DFT results

1. amorphous Al2O3 with 7.2 F per nm², surface Al atom (bonded to F and 3 O, and to F of the adsorbate; 1.3 Å below the adsorbate-free surface's top heavy atom) beside reacted XeF2 (split into Xe (with no bond to the surface) and 2 × F (on Al)), coverage 0.90 per nm²: r2SCAN ΔSCF on r2SCAN+rVV10 geometries (remark: its lab check passed, but had no case like this; one small patch, and a learned potential made the glass; the surface is metastable, as it has a lower form; its calibration, in a metal, may not carry over; other products may be lower) Al 2p3/2 XPS binding energy referred to the vacuum level of the surface before adsorption and calibrated to a single measured peak 81.57 eV
2. diamond cubic Si (Fd-3m), C on Si's site next to Ga on Si's site, charge -1, C3v symmetry, local vibrational mode: the 2nd highest of 2: PBEsol at r2SCAN's lattice harmonic mode frequency ω (64-site supercell, Brillouin zone sampled at one point) 538 1/cm
3. amorphous Ga2O3, Ga atom (bonded to 5 O; to 4 O without the defect; 3.75 Å from the defect) at interstitial H (charge +1; as a hydroxyl; nearest metals Ga at 2.4 Å, Ga at 2.5 Å, Ga at 2.5 Å, Ga at 2.7 Å and Ga at 2.8 Å): DFT (r2SCAN) (remark: such values missed their lab check; a learned potential made the glass) gallium-71 quadrupolar coupling C_Q 12.2 MHz, EFG asymmetry parameter η 0.48
4. RuCp2 adsorbed on Si0.5Ge0.5(100)-(2×1), with one Cl on each dimer atom, coverage 0.82 per nm², intact: RPBE-D3//r2SCAN+rVV10 (remark: not checked against measurements; the gap nearly closes, so it's sensitive to the cell and method; one random arrangement of the alloy) adsorption energy E_ads (negative = exothermic) -0.49 eV
5. Mn solute at the (112̄3)[11̄00] STGB in hcp Ru, substituting for Ru, 1.21 solute atoms per nm²: DFT (r2SCAN) shortest manganese-ruthenium distance 2.67 Å, Bader charge on the manganese solute 0.77 e, Δδ_n (normal expansion, relative to clean GB) 0.00 Å, Mn impurity moment 3.68 μB
6. amorphous InGaZnO4, Ga atom (bonded to 4 O; 2.46 Å from the defect) at interstitial H (charge -1; as a hydroxyl; nearest metals Ga at 2.5 Å, Ga at 2.7 Å, In at 2.8 Å, Ga at 3.2 Å and Zn at 3.2 Å): HSE06 on r2SCAN geometries (remark: such values missed their lab check; a learned potential made the glass; it may ionize in a larger cell; metals trap two of the electrons, and in HSE06 such forms are almost never as stable as charge +1; includes a lasting rearrangement of the glass) gallium-71 quadrupolar coupling C_Q 14.7 MHz
7. amorphous In-Zn oxide (In:Zn = 1:5), In atom (bonded to 5 O at 2.06 to 2.54 Å), defect-free, quenched sample 2: r2SCAN with semicore states (remark: such values missed their lab check, which had only other elements; a learned potential made the glass) nuclear quadrupole interaction constant C_Q(¹¹⁵In) 116 MHz
8. initially clean monoclinic HfO₂(1̄11) with 10.7 O per nm² each replaced by 2 F, 1.31 nm² cell: r2SCAN+rVV10 (remark: a rebuilt layer, which a real surface needn't reach) number of broken back bonds per cell 1
9. gaseous InMe, name: methylindium: ωB97M-V without VV10//ωB97X-D3(BJ) (remark: not checked against measurements) isotropic static electronic polarizability 9.90 Å3
10. AlH₂(N(CH₃)₃) adsorbate on Rh(111): optB88-vdW//rev-vdW-DF2 (remark: the same calculation in rev-vdW-DF2 missed its lab check) ΔE_f [Al(s), CH₄(g), NH₃(g), H₂(g) reference] -1.07 eV
11. hydrogen interstitial defect in a-In-Zn-O, In/Zn = 5/1, 28 sampled sites that can trap electrons, Fermi level at the conduction band minimum: DD-PBE0 (remark: a learned potential made the glass) proportion of sites with equilibrium charge state +1 100 %
12. wurtzite AlN, carbon incorporated on the nitrogen sublattice, net spin 0 μB at charge +3 and 1 μB at charge +2: DD-r2SCAN (remark: one charge is never the lowest (negative U); a lower electronic state was found; the spin is unsure) ε(+3/+2) − E_v 0.85 eV, E_c − ε(+3/+2) 5.80 eV